* NbTa$_{2}$W$_{3}$ (space group Amm2, #38): PET-MAD-S 1.6 (machine-learned potential) incompressibility 176 GPa
* Sc$_{2}$InAl$_{3}$N$_{6}$ (space group P3m1, #156): PET-MAD-S 1.6 (machine-learned potential) incompressibility 226 GPa
* Ca2ZnO2Br2 (space group C2/m): DFT-PBEsol incompressibility 49 GPa
* TaTiW$_{2}$ (space group Fm$\bar{3}$m, #225): DFT-r2SCAN incompressibility 227 GPa
* CdGaSbTe (space group R3m, #160): optB88-vdW incompressibility 38 GPa
* Ca$_{2}$Pd$_{3}$As (space group R$\bar{3}$m, #166): DFT-HSE06 incompressibility 89 GPa
* ordered Sc$_{3}$Sn$_{0.5}$Si$_{0.5}$O (space group Fm$\bar{3}$m, #225): DFT-HSE06 incompressibility 114 GPa
* LaAu$_{2}$InO$_{4}$ (space group P$\bar{3}$m1, #164): SevenNet-0 (machine-learned potential) incompressibility 89 GPa
* Li$_{2}$AcAlSe$_{3}$S (space group Cm, #8): DFT-PBEsol incompressibility 52 GPa
* TiIr$_{3}$ (space group P6$_{3}$/mmc, #194): DFT-PBEsol incompressibility 320 GPa
* Ir$_{3}$SnPb$_{2}$ (space group R32, #155): DFT-PBEsol incompressibility 153 GPa
* YNiBi (space group P6$_{3}$/mmc, #194): DFT (LDA) incompressibility 97 GPa
* Pb2Si (space group I-4m2): DFT-PBEsol incompressibility 39 GPa
* WPt4 (space group I4/m): EAM (force field) incompressibility 222 GPa
* ordered Mo$_{0.5}$W$_{0.5}$GeSi (space group Cmmm, #65): DFT-PBEsol incompressibility 205 GPa
* ordered KAuSe$_{0.75}$S$_{0.25}$ (space group Pm, #6): PET-MAD-S 1.6 (machine-learned potential) incompressibility 12 GPa
* TiW$_{2}$Ir (space group P4$_{2}$/mmc, #131): PET-OMat-S (machine-learned potential) incompressibility 260 GPa
* Y$_{5}$Si$_{2}$O$_{12}$ (space group C2/m, #12): MACE-MPA-0 (machine-learned potential) incompressibility 152 GPa
* akimotoite (magnesium metasilicate) (space group R$\bar{3}$, #148): DFT-PBEsol incompressibility 202 GPa; vs experiment: bulk modulus 212 GPa (ilmenite, 300 K)
* CdBe$_{6}$S$_{7}$ (space group R3m, #160): PET-MAD-S 1.6+D3(BJ) (machine-learned potential) incompressibility 89 GPa
* HfTaN (space group Pmn2$_{1}$, #31): MACE-MPA-0 (machine-learned potential) incompressibility 207 GPa
* Ba2GeO4 (space group Fddd): SevenNet-l3i5 (machine-learned potential) incompressibility 67 GPa
* ordered PbCaI$_{0.5}$Br$_{3.5}$ (space group Cm, #8): PET-OMat-S+D3(BJ) (machine-learned potential) incompressibility 14 GPa
* W2Al (space group I4/mcm): DFT-r2SCAN incompressibility 247 GPa